{"formula": "Zn2SnO4 (P4122):Ga_Zn 6.25%, 1.5×10²¹ cm⁻³", "case": "periodic array of neutral dopants, site beside 6 O, at the undoped r2SCAN lattice, site symmetry 2, no spin-orbit coupling", "xc": "HSE06 on r2SCAN geometries", "remark": "this method missed its lab check; another form is close in energy, and other methods may prefer it", "Fermi level with the valence band maximum set to zero [eV]": 4.476, "absorption-edge blueshift [eV]": 1.248, "optical effective mass of the conduction electrons [m0]": 0.442, "unscreened plasma frequency [eV]": 2.19}
{"formula": "transition state in the aqueous cleavage of the Ge-O bond of Ge(SiH3)3-OH (a cluster model of SiGe) by H2O2 (keeping its O-O bond)", "case": "3 further explicit waters, etchant at 1 mol/L, direct path with no adduct; at this point: Ge-O forms, Ge-O breaks and 4 H transfers", "xc": "B3LYP-D4/C-PCM", "r(Ge–O_leaving) [Å]": 2.005, "magnitude of the imaginary vibrational frequency [cm⁻¹]": 311, "Ge-O distance (forming bond) [Å]": 2.227, "bond angle between the attacking and departing groups [degrees]": 167}
{"formula": "CoAl intermetallic", "sg": "Pm-3m", "case": "site-exchange disorder, long-range order parameter 0.91, where 1 is ordered and 0 random, begun with parallel moments, atoms at rest, averaged over directions, two spin channels in parallel", "xc": "LDA + Kubo-Greenwood on PBEsol geometries", "remark": "not checked against measurements; spin mixing could raise it; from only two cells; a cell was relaxed with other moments than it ended with", "residual (zero-temperature) resistivity [μΩ·cm]": 126}
{"formula": "OH-terminated amorphous HfO2 (6.7 OH nm⁻²)", "case": "surface Hf atom (bonded to 6 O, and to Cl of the adsorbate; 3.1 Å below the adsorbate-free surface's top heavy atom) beside the adsorbed product of the step O-H* + O-HfCl3* → (O)2HfCl2* + HCl (earlier: HfCl4 binds at O-H and loses Cl as HCl), coverage 0.84 per nm²", "xc": "PBEsol ΔSCF on r2SCAN+rVV10 geometries", "remark": "its lab check passed, but had no case like this; one small patch, and a learned potential made the glass; the product may have lower forms; less sure for a transition metal in a compound", "binding energy offset of the hafnium 4f7/2 photoemission peak from the substrate's own peak [eV]": 0.38}
{"formula": "an extra Ge atom in organosilicate glass (SiCOH) with one methyl group to three Si", "case": "mean over cells' lowest sites", "xc": "r²SCAN", "remark": "not checked against measurements; the glass is a bond-switching model", "(2+/1+) level relative to the valence band maximum [eV]": 1.83, "(1+/0) level relative to the valence band maximum [eV]": 2.00}
{"formula": "solid Ca(C9H23N3)(C2H12B2N)2 (C9H23N3 has SMILES CN(C)CCN(C)CCN(C)C, C2H12B2N has SMILES [BH3-][N+]([BH3-])(C)C)", "case": "molecular crystal, space group P21/c, 4 formula units per primitive cell, hypothetical packing copied from the Ba analogue", "xc": "r2SCAN+rVV10//rev-vdW-DF2", "remark": "the same calculation in rev-vdW-DF2 missed its lab check on differences between like compounds", "static sublimation energy without vibrational contributions [kJ mol⁻¹]": 147.9, "estimated sublimation enthalpy ΔH_sub at 298 K (static ΔE_sub − 2RT) [kJ mol⁻¹]": 142.9}
{"formula": "wurtzite AlN", "case": "Ti_{Al}-Sc_{Al}, in its lowest form at each charge", "xc": "DD-r2SCAN", "remark": "not checked against measurements", "trace of the relaxation volume tensor for q = +1, EF at the VBM [Å3]": 9.7, "ΔV_rel (q = +1, EF = EC) [Å3]": 16.7, "change in formation energy per unit tensile biaxial strain in the (001) plane for charge state +1 with the Fermi level at the valence band maximum [meV/%]": -179, "rate of change of the formation energy with uniaxial-stress tensile strain along [100], q = +1, Fermi energy at the valence band edge, lowest value over orientations [meV/%]": -66, "maximum strain derivative of the defect formation energy over orientations, uniaxial tension along [100], charge state +1, Fermi level at the VBM [meV/%]": -60}
{"formula": "tetragonal GeO2", "case": "Fe_{Ge} center, charge 0, spin 1, about D2h symmetry, nucleus: Ge with 6 O at 1.87 to 1.91 Å, 2.86 Å from the atom with the most spin, mean of 2 alike", "xc": "HSE", "remark": "the isotropic part lacks core polarization", "smallest-magnitude principal value of the ⁷³Ge hyperfine tensor [MHz]": 1.01, "intermediate-magnitude principal value of the ⁷³Ge hyperfine tensor [MHz]": 1.28, "⁷³Ge A-tensor eigenvalue of largest magnitude [MHz]": 1.40}
{"formula": "amorphous In-Ga-Zn oxide (In:Ga:Zn = 2:1:1)", "case": "O atom (bonded to 1 In and 2 Ga at 1.88 to 2.21 Å), defect-free, quenched sample 8", "xc": "r2SCAN with semicore states", "remark": "such values missed their lab check; a learned potential made the glass", "¹⁷O C_Q [MHz]": 5.39}
{"formula": "single Cu adatom on the Al(111) surface whose outermost layer is one-quarter Mg", "xc": "r2SCAN+rVV10", "remark": "the added element's arrangement is assumed", "nearest-neighbor Al distance at the lowest-energy site [Å]": 2.35, "had at the global-minimum site (zero at the clean surface's outermost atom) [Å]": 1.20, "absolute value of the Hirshfeld-projected spin moment on the adatom, most stable site [μ_B]": 0.00}
{"formula": "P21/c HfO2 with N and H substituting for 3.12% and 3.12% of the anions respectively", "case": "stress-free, Hf32O60N2H2 cell", "xc": "DFT-LDA", "remark": "not checked against measurements", "shortest cell edge in the pseudocubic setting [Å]": 5.061, "bpc (apc ≤ bpc ≤ cpc) [Å]": 5.129, "largest pseudocubic lattice parameter [Å]": 5.230}
{"formula": "hafnium nitride (HfN)", "sg": "Fm-3m", "case": "I bound to the N vacancy, I next to 6 Hf and 12 N", "xc": "r2SCAN+rVV10 on rescaled r2SCAN geometries", "remark": "not checked against measurements; the lowest interstitial has a host atom off its site, which may take a high barrier to reach; the small cell strains the interstitial, raising its energy; the small cell strains the trapped impurity, raising its energy", "vacancy trapping energy of interstitial iodine neglecting zero-point energy (positive when trapping is favorable) [eV]": 5.85, "trapping energy of interstitial iodine at the vacancy (positive if trapping is favourable, including r2SCAN zero-point energy) [eV]": 5.85}
{"formula": "ZrSiO4", "sg": "I41/amd", "case": "V_{Zr}-P_{Si}, charge 0, spin 1/2, about C1 symmetry, nucleus: Si with 4 O at 1.63 Å, 3.46 Å from the atom with the most spin", "xc": "PBEsol on HSE06 geometries", "remark": "this charge is never the stable one", "Voronoi spin population of the atom [electrons]": 0.000}
{"formula": "amorphous Ga-Zn-O with Ga:Zn = 1:2", "case": "O atom (neighbours Ga at 1.81 Å (which has 4 O), Zn at 1.90 Å (4 O), Zn at 1.93 Å (4 O); 3.19 Å from the defect) at an O vacancy holding one H (charge 0; as H on metal; the missing O was bonded to 2 Ga and 1 Zn; nearest metals Ga at 1.7 Å, Ga at 2.0 Å, Zn at 2.1 Å, Zn at 2.5 Å and Zn at 3.4 Å)", "xc": "HSE06 on r2SCAN geometries", "remark": "a learned potential made the glass; this form is never the stable one in HSE06", "Ns↑ − Ns↓ in the atom's PAW sphere [electrons]": 0.008, "p spin population ρp inside the atom's PAW sphere [electrons]": 0.044}
{"formula": "amorphous InGaZnO4 quenched at 270 K/ps", "case": "Ga atom (neighbours O at 1.87, 1.87 and 1.87 Å; H at 1.53 Å; nearest metal Zn at 3.02 Å; 1.53 Å from the defect) at an O vacancy with one H 4.6 Å away (charge +1; as H on metal; the missing O was bonded to 1 In and 3 Zn; the metals nearest to the vacant site are Zn at 1.9 Å, Zn at 2.3 Å, In at 2.6 Å, Zn at 2.9 Å and Ga at 3.2 Å)", "xc": "LAK on r2SCAN geometries", "remark": "such values missed their lab check; a learned potential made the glass; includes a lasting rearrangement of the glass", "C_Q(⁷¹Ga) [MHz]": -29.0, "η (EFG)": 0.16}
{"formula": "RhSi", "sg": "Pnma", "case": "Ga migration by the vacancy mechanism, on Si's site, paired with a vacancy of Si, axes b < a < c", "xc": "r²SCAN", "remark": "this method missed its lab check", "Ea for diffusion at constant cv [eV]": 0.80}